HSE06 run on PbCd2S3 [Imm2], +3% uniaxial strain along [001] finished: calculated energy gap = 2.48 eV
r2SCAN run on Zn3Pd3ScMg5 [#44] finished: E_form = -0.45 eV atom⁻¹
MACE-MPA-0 (machine-learned potential) run on Ag3CuNb2 [#187] finished: incompressibility = 128 GPa
r2SCAN run on CoNi2Ag [R-3m] finished: mean density of states in a window of roughly ±0.2 eV centred on EF = 0.984 states/eV per atom, average electron speed at the Fermi level = 3.665 10⁵ m/s, DOS spin polarization near EF = -71.22 %, largest on-site spin moment = 2.044 μB
HSE12 run on PdRh [#187], on the lattice of PtPd finished: DOS spin polarization near EF = -68.75 %, largest on-site spin moment = 1.637 μB
GFN1-xTB (tight binding) run on In3BN4 [#215] finished: aggregate compressional wave velocity VP = 5.205 km/s, shear sound speed (polycrystalline) = 2.653 km/s, θD from the mean sound velocity = 367.0 K
B3LYP run on Pb4Se2STe [#65] finished: volume per atom = 31.7 Å^3/atom
RPA@r2SCAN run on InCdRh2 [#123] finished: E_form = -0.38 eV atom⁻¹
r2SCAN run on Zr4CuGaC2 [P-6m2] finished: mean density of states in a window of roughly ±0.2 eV centred on EF = 0.507 states/eV per atom
PET-OMat-S (machine-learned potential) run on Zn2FeMn [#225] finished: volume per atom = 13.1 Å^3/atom
PBEsol run on Ir2LaB2N [#139] finished: mean density of states in a window of roughly ±0.2 eV centred on EF = 0.192 states/eV per atom, GH = 99.06 GPa, E_Hill = 262.0 GPa, elastic tensor component C11 = 352.8 GPa, elastic tensor component C12 = 189.5 GPa, elastic tensor component C13 = 191.7 GPa
r2SCAN run on TaZr3C2N2 [#166], +3% biaxial strain in the (0001) plane finished: frequency of the lowest Γ-point optical mode (negative values denote imaginary frequencies) = 104.9 1/cm
r2SCAN run on Cu2MgGeSeTe3 [#8], on the lattice of MgCu2SiSeTe3 (remark: without LO-TO splitting) finished: ω_max(Γ) = 284 1/cm
PET-OMAD-S (machine-learned potential) run on TiTa3CN3 [#99] finished: incompressibility = 292 GPa
LAK run on Cr2SiMoC4 [#156] finished: net magnetic moment μ = 0.59 μB/atom
PBEsol run on anti-K2NiF4-type Bi2Ca4O (remark: without LO-TO splitting) finished: ω_max(Γ) = 314 1/cm
BEEF-vdW run on MoTiC [#31] finished: E_form = -0.50 eV atom⁻¹
LDA (VWN) run on Cu2SrTe2 [#139] finished: orientationally averaged effective hole mass (harmonic average) = 0.455 m₀
r2SCAN run on SrGaAlSe4 [P4/nbm] finished: volume per atom = 27.1 Å^3/atom
r2SCAN run on NbV [#227], on the lattice of TaNb (remark: doubtful; without LO-TO splitting) finished: ω_max(Γ) = 199 1/cm
non-SCC DFTB (tight binding) run on 27R-silicon carbide [#160], +3% uniaxial strain along [1-100] finished: strain-induced change in total energy = 11.56 meV per atom, longitudinal stress in uniaxial tension (+) or compression (−) = 10.58 GPa
r2SCAN+SOC run on Rh7Ti [#225], +3% biaxial strain in the (001) plane, other dimensions held finished: mean density of states in a window of roughly ±0.2 eV centred on EF = 0.954 states/eV per atom, strain-induced change in total energy = 42.79 meV per atom, half-trace of the in-plane stress tensor (compression negative) = 15.32 GPa
HSE06 run on La3Tl3S3TeSe2 [Cm] finished: volume per atom = 32.1 Å^3/atom
HSE06 run on Au4Rb6BrCl [#139] finished: calculated energy gap = 1.24 eV
PBEsol run on Cs2TeCl4I2 [#139], at 1.5 GPa finished: frequency of the lowest Γ-point optical mode (negative values denote imaginary frequencies) = 24.11 1/cm, average high-frequency dielectric constant = 5.306, static refractive index n(0) averaged over directions = 2.304, birefringence Δn (ne − no) = 0.538
r2SCAN run on ZnCaBaS3 [#63] finished: average high-frequency dielectric constant = 4.809, static refractive index n(0) averaged over directions = 2.193
HISS run on Zn2PdBaSi [#107] finished: calculated energy gap = 0.00 eV
PBEsol run on Ag2MnPbTe4 [I-42m] finished: E_form = -0.02 eV atom⁻¹
mBEEF run on ordered ZnSe0.5Te0.5 [#122] finished: E_form = -0.62 eV atom⁻¹
PBEsol run on AgK2CsO2 [#139] finished: static refractive index n(0) averaged over directions = 1.935
SevenNet-l3i5 (machine-learned potential) run on CuCo3Ti2 [#166] finished: E_form = -0.25 eV atom⁻¹
HSE06 run on Ga2In [#12] finished: calculated energy gap = 0.00 eV